Simulation summary

Compound  Space group  System  Theory  Remark  Result
FePt$_{2}$Ni$_{3}$  Pmmm  under an applied pressure of 4 GPa  PBEsol  doubtful: two programs disagree under PBEsol  net magnetic moment μ 0.89 Bohr magnetons per atom
HfTa4MoSi4  P4/m  -  MACE-MPA-0 (machine-learned potential)  without LO-TO splitting  highest Γ-point phonon frequency 406 cm⁻¹
C$_{7}$H$_{5}$As  Pc  -  r2SCAN+D3(BJ)  -  V/N 12.3 A^3/atom
TlNbF8  Amm2  -  LDA  doubtful: it relaxed to a cell whose proportions differ from the given one's by over 8%  computed minimum direct band gap 2.420 eV